[rev-vdW-DF2] CCHCHCC(a) → CHCC(a) + CHC(a) on the molybdenum (111) surface (remark: not checked against measurements): reaction energy E_rxn, non-interacting separate adsorbates = -0.33 eV
[r²SCAN+rVV10] clean Ru(0001), reaction EtSH → SEt* + H* (by S-H scission; EtSH = ethanethiol), 1.01 nm² cell (remark: not checked against measurements): reaction energy with the products still adsorbed, referenced to the separated reactants = -3.37 eV